Calculated properties

At the r2SCAN+U with independent particles and HSE06's gap, where absorption reaches 1 per μm level, ordered Ba0.5Sr0.5Fe2O4 in #162 (gap: HSE06, wavelength: 589, thickness: 200) shows a photon energy at which the absorption coefficient reaches 1 μm⁻¹ of 4.76 eV.
According to r2SCAN+U, MgMn2(PO4)2F2 in P-1 has a modulus of rigidity of 58 GPa and a modulus of elasticity in tension of 144 GPa.